Nb3Pt2 in I4/mmm
functional: SOGGA
D(E) averaged from about 0.2 eV below to about 0.2 eV above EF: 0.784 states/eV per atom

TiNb2Sn in P42/mmc
functional: PBEsol
D(E) averaged from about 0.2 eV below to about 0.2 eV above EF: 1.573 states/eV per atom

Hf2CoAl4 in Cm, fixed Ti2CoAl4 cell
functional: LDA
D(E) averaged from about 0.2 eV below to about 0.2 eV above EF: 0.640 states/eV per atom

cubic SrNbO3, (111)-plane biaxial strain: +0.8%
functional: LAK
D(E) averaged from about 0.2 eV below to about 0.2 eV above EF: 0.249 states/eV per atom

Pb2SnZnSe4 in P4/mmm, fixed Pb2SnZnS4 cell
functional: WC
D(E) averaged from about 0.2 eV below to about 0.2 eV above EF: 0.112 states/eV per atom

ordered IrNiGe1.5Si0.5 in Pm, (010)-plane biaxial strain: -1.5%
functional: LDA
D(E) averaged from about 0.2 eV below to about 0.2 eV above EF: 0.270 states/eV per atom
E_strain: 4.300 meV/atom
average in-plane normal stress (+ tensile, − compressive): -3.494 GPa

HfCr4Al3 in P4/mmm
functional: LDA
D(E) averaged from about 0.2 eV below to about 0.2 eV above EF: 0.713 states/eV per atom
DOS spin polarization near EF: -16.50 %
maximum local spin moment: 2.579 μ_B

L12 NbRu3, +2.4% uniaxial deformation along [110]
functional: WC
D(E) averaged from about 0.2 eV below to about 0.2 eV above EF: 1.170 states/eV per atom
mean carrier speed at the Fermi energy: 4.548 10⁵ m/s

Ni6BBi2 in Fm-3m
functional: PBEsol
D(E) averaged from about 0.2 eV below to about 0.2 eV above EF: 0.889 states/eV per atom

AgCu5Sn2 in Pmm2
functional: HSE12s
D(E) averaged from about 0.2 eV below to about 0.2 eV above EF: 0.201 states/eV per atom

ordered NbS0.5Se1.5 in P3m1
functional: LDA
D(E) averaged from about 0.2 eV below to about 0.2 eV above EF: 0.930 states/eV per atom

RhPtAgAl in F-43m, under an applied pressure of 5 GPa
functional: LDA
D(E) averaged from about 0.2 eV below to about 0.2 eV above EF: 0.596 states/eV per atom
mean carrier speed at the Fermi energy: 4.338 10⁵ m/s

LaNiRhSn2 in P4/nmm
functional: r2SCAN
D(E) averaged from about 0.2 eV below to about 0.2 eV above EF: 0.481 states/eV per atom

V6CrGe in Pm-3, +2.4% [001] uniaxial strain, lateral dimensions fixed
functional: PBEsol
D(E) averaged from about 0.2 eV below to about 0.2 eV above EF: 0.878 states/eV per atom
E_strain: 7.559 meV/atom
uniaxial stress (tension positive): 7.869 GPa

Nb6FeBi2 in P-62m
functional: r2SCAN-L
D(E) averaged from about 0.2 eV below to about 0.2 eV above EF: 0.802 states/eV per atom

Fe5Ir in Amm2
functional: LDA
D(E) averaged from about 0.2 eV below to about 0.2 eV above EF: 1.249 states/eV per atom

LaGa2Si2 in P-3m1, on the lattice of LaAl2Si2
functional: LDA
D(E) averaged from about 0.2 eV below to about 0.2 eV above EF: 0.481 states/eV per atom

CaCu3O4 in Cmmm, -1.5% uniaxial deformation along [010]
functional: PBEsol
D(E) averaged from about 0.2 eV below to about 0.2 eV above EF: 0.328 states/eV per atom
DOS spin polarization near EF: -0.74 %
maximum local spin moment: 0.128 μ_B

LiMgAl4 in F-43m
functional: LDA
remark: doubtful
D(E) averaged from about 0.2 eV below to about 0.2 eV above EF: 0.563 states/eV per atom

LiNi2As2 in I4/mmm
functional: HLE17
D(E) averaged from about 0.2 eV below to about 0.2 eV above EF: 0.558 states/eV per atom

TaW2Ge in Ama2
functional: N12
D(E) averaged from about 0.2 eV below to about 0.2 eV above EF: 0.417 states/eV per atom

UMn2Ge2 in I4/mmm, +1.2% biaxial strain in the (001) plane
functional: r2SCAN
D(E) averaged from about 0.2 eV below to about 0.2 eV above EF: 0.715 states/eV per atom
DOS spin polarization near EF: -3.56 %
maximum local spin moment: 3.759 μ_B

NiAs-type niobium(II) sulfide in P63/mmc
functional: HSE12
D(E) averaged from about 0.2 eV below to about 0.2 eV above EF: 0.475 states/eV per atom
mean carrier speed at the Fermi energy: 7.514 10⁵ m/s

Sc2AuAl3 in P3m1, on the lattice of Sc2AuGa3
functional: PBEsol
D(E) averaged from about 0.2 eV below to about 0.2 eV above EF: 0.447 states/eV per atom